Calculated properties

Calculations on a hexagonal GaN (11-20)/monoclinic AlGa3N4 (010) [wurtzite (11-20)] stack with r2SCAN+rVV10 yield a work of separation of 4.53 J/m², a shortest distance across of 1.89 Å and an interface dipole of 0.0946 eV.

Calculations on R-3m NaYS2(10-14) on P42/mnm SnO2(100) with r2SCAN+rVV10 yield a work of separation of 0.625 J/m², a shortest distance across of 2.38 Å and an interface dipole of -1.07 eV.

Calculations on Rh (111) on top of LiF (110) (rock salt type) with r2SCAN+rVV10 (remark: this method failed a lab check: a work of adhesion's change between two substrates) yield a work of separation of 0.710 J/m², a work of adhesion (at most twice the metal's surface energy) of 0.714 J/m² and a contact angle of 137 degrees.

Calculations on a cubic Nb3Pt (100)/orthorhombic Bi2TeO6 (010) stack with r2SCAN+rVV10 (remark: this method failed a lab check: work of separation) yield a work of separation of 4.06 J/m².

Calculations on Ia-3 Y2O3(110) on Fm-3m SrS(100) with r2SCAN+rVV10 yield a work of separation of 0.782 J/m², a shortest distance across of 2.49 Å and an interface dipole of -0.597 eV.

Calculations on an orthorhombic InGaN2 (100) [wurtzite (11-20)]/orthorhombic Zn2SnO4 (101) [spinel (111)] stack with r2SCAN+rVV10 yield a work of separation of 1.70 J/m², a shortest distance across of 1.90 Å and an interface dipole of 1.18 eV.

Calculations on a cubic TmMg (100)/cubic LaP (100) stack with r2SCAN+rVV10 (remark: this method failed a lab check: work of separation) yield a work of separation of 1.74 J/m².

With r2SCAN+rVV10, we obtain for Pm-3m BaSnO3(100) on Fm-3m LiF(100) a work of separation of 1.22 J/m², a shortest distance across of 2.15 Å and an interface dipole of 0.298 eV.

With r2SCAN+rVV10, we obtain for R-3c InF3(01-12) on Pbca HfO2(011) a work of separation of 1.33 J/m², a shortest distance across of 2.06 Å and an interface dipole of 0.592 eV.

With r2SCAN+rVV10, we obtain for a rhombohedral PdCoO2 (01-12)/zinc-blende BN (110) stack (remark: this method failed a lab check: work of separation) a work of separation of 0.979 J/m².

With r2SCAN+rVV10, we obtain for an orthorhombic AlInN2 (100) [wurtzite (11-20)]/rhombohedral RbLuO2 (0001) stack a work of separation of 0.398 J/m², a shortest distance across of 3.06 Å and an interface dipole of 2.06 eV.

With r2SCAN+rVV10, we obtain for a face-centered cubic Pb (111)/orthorhombic Cu3AsS4 (010) stack (remark: this method failed a lab check: work of separation) a work of separation of 0.704 J/m².

With r2SCAN+rVV10, we obtain for P-3m1 Ag2F(10-10) on I-4 ZnGa2Te4(100) (remark: this method failed a lab check: work of separation) a work of separation of 0.493 J/m².

With r2SCAN+rVV10, we obtain for a body-centered cubic Ag3PO4 (110)/cubic HfO2 (110) stack a work of separation of 1.74 J/m², a shortest distance across of 2.11 Å and an interface dipole of 0.0648 eV.

With r2SCAN+rVV10, we obtain for a cubic ZnS (110)/orthorhombic CaTiO3 (001) stack, coincidence cell 2 a work of separation of 1.05 J/m², a shortest distance across of 2.01 Å and an interface dipole of 1.79 eV.

Calculations on an orthorhombic Y3Ge4 (001)/tetragonal TlInSe2 (100) stack with r2SCAN+rVV10 (remark: this method failed a lab check: work of separation) yield a work of separation of 0.926 J/m².